{"compound": "a-InGaZnO4 cooled at a rate of 3 × 10¹² K/s", "system": "Zn atom (bonded to 5 O; 3.09 Å from the defect) at interstitial H (charge -1; as a hydroxyl; nearest metals Ga at 2.6 Å, Ga at 2.6 Å, Zn at 3.1 Å, Zn at 3.1 Å and Zn at 3.2 Å)", "method": "LAK on r2SCAN geometries", "remark": "such values missed their lab check; a learned potential made the glass; metals trap two of the electrons, and in HSE06 such forms are almost never as stable as charge +1; includes a lasting rearrangement of the glass", "zinc-67 quadrupolar coupling C_Q [MHz]": 28.9}
{"compound": "amorphous In-Ga-Zn oxide (In:Ga:Zn = 1:1:2)", "system": "Zn atom (bonded to 4 O; 3.84 Å from the defect) at interstitial H (charge +1; as a hydroxyl; nearest metals Ga at 2.4 Å, Zn at 2.5 Å, Ga at 3.2 Å, In at 3.3 Å and In at 3.6 Å)", "method": "r2SCAN meta-GGA", "remark": "such values missed their lab check; a learned potential made the glass", "zinc-67 quadrupolar coupling C_Q [MHz]": -22.7, "asymmetry parameter of the nuclear quadrupole interaction": 0.38}
{"compound": "amorphous indium zinc oxide with an atomic In:Zn ratio of 1:3", "system": "Zn atom (bonded to 4 O; 3.74 Å from the defect) at interstitial H (charge -1; as a hydroxyl; nearest metals Zn at 2.3 Å, Zn at 2.5 Å, Zn at 2.6 Å, In at 2.7 Å and Zn at 3.0 Å)", "method": "LAK on r2SCAN geometries", "remark": "such values missed their lab check; a learned potential made the glass; it may ionize in a larger cell; metals trap two of the electrons, and in HSE06 such forms are almost never as stable as charge +1", "zinc-67 quadrupolar coupling C_Q [MHz]": -19.0}
{"compound": "amorphous In-Ga-Zn oxide (In:Ga:Zn = 3:1:2)", "system": "Zn atom (bonded to 4 O; 2.43 Å from the defect) at interstitial H (charge -1; as a hydroxyl; nearest metals Zn at 2.4 Å, Zn at 2.4 Å, In at 2.6 Å, In at 2.7 Å and In at 2.9 Å)", "method": "LAK on r2SCAN geometries", "remark": "such values missed their lab check; a learned potential made the glass; the structure isn't a minimum in HSE06; it may ionize in a larger cell; metals trap two of the electrons, and in HSE06 such forms are almost never as stable as charge +1; includes a lasting rearrangement of the glass", "zinc-67 quadrupolar coupling C_Q [MHz]": 27.5}
{"compound": "amorphous In-Ga-Zn oxide (In:Ga:Zn = 1:1:4)", "system": "Zn atom (bonded to 4 O; 3.86 Å from the defect) at interstitial H (charge -1; as a hydroxyl; nearest metals In at 2.5 Å, Zn at 2.7 Å, Zn at 2.7 Å, Zn at 2.7 Å and Zn at 2.7 Å)", "method": "r2SCAN meta-GGA", "remark": "such values missed their lab check; a learned potential made the glass; metals trap two of the electrons, and in HSE06 such forms are almost never as stable as charge +1; includes a lasting rearrangement of the glass", "zinc-67 quadrupolar coupling C_Q [MHz]": 19.8, "asymmetry parameter of the nuclear quadrupole interaction": 0.37}
{"compound": "amorphous In-Ga-Zn oxide (In:Ga:Zn = 2:1:2)", "system": "Zn atom (bonded to 4 O; 3.68 Å from the defect) at an O vacancy (charge +2; the missing O was bonded to 1 Ga and 3 Zn; nearest metals Ga at 2.1 Å, Zn at 2.2 Å, Zn at 2.3 Å, Zn at 2.7 Å and Zn at 3.2 Å)", "method": "r2SCAN meta-GGA", "remark": "such values missed their lab check; a learned potential made the glass; includes a lasting rearrangement of the glass", "zinc-67 quadrupolar coupling C_Q [MHz]": -14.8, "asymmetry parameter of the nuclear quadrupole interaction": 0.86}